Q: What does r²SCAN give for Cs1 F1 Nb4 O5 (space group P4/mmm, #123)?
A: The root-mean-square Fermi velocity is 4.41 10⁵ m/s.

Q: What does time-dependent r2SCAN give for Ti5Si3C (space group P63/mcm)?
A: The main peak of electron energy loss by TDDFT is 19.5 eV.

Task: estimate the r²SCAN result for Ca4RuO6 (space group R-3c).
Answer: volume 13 Å³ per atom

Q: What does r2SCAN+rVV10 give for Cd1 Mg2 S2 Se1 (space group P3m1, #156)?
A: The shear modulus is 47 GPa and the Young's modulus is 117 GPa.

Task: estimate the HSE06 result for La4Si3 (space group I-43d).
Answer: magnetic moment 0.0 μB per atom

Task: estimate the r2SCAN+U result for Cu2 Mo1 O5 (space group C2/m, #12).
Answer: free path beyond which half of the heat is carried at 300 K by the Boltzmann equation in r2SCAN+U 10.1 nm, share of the heat-carrying phonons' scattering that is by four-phonon collisions at 300 K by the Boltzmann equation in r2SCAN+U 26.0 % and rise in the lattice thermal conductivity in r2SCAN+U at 300 K with one isotope of each element 0.33 %

Q: What does r²SCAN give for LaMg2Bi2 (space group P-3m1)?
A: The bulk modulus is 46 GPa.

Q: What does r2SCAN+U give for Al1 B6 Ca6 Mn1 O18 (space group P-1, #2) (remark: the magnetic order is undecided)?
A: The magnetic moment is 0.1 μB per atom.